[PBEsol] HgGaAlSeTe3 in P1 (remark: without LO-TO splitting): top optical phonon = 341 cm-1
[HISS] CdSnZn2Te4 (cadmium tin zinc telluride) in C2/m (remark: without LO-TO splitting): top optical phonon = 149 cm-1
[LDA] NiAl4Ga intermetallic in P4/mmm (remark: without LO-TO splitting): top optical phonon = 352 cm-1
[MACE-MPA-0 (machine-learned potential)] HgZnSe2 in I-42d, at 4.5 GPa (remark: without LO-TO splitting): top optical phonon = 230 cm-1